HSE06 with spin-orbit coupling where it matters, at 300 K gives defect chalcopyrite ZnGa2Se4 (I-4) an electron density-of-states effective mass (HSE06) of 0.17 mₑ. HSE06 with spin-orbit coupling where it matters, at 300 K predicts that Tl2CdGeTe4 (I-42m) has an electron density-of-states effective mass (HSE06) of 0.78 mₑ.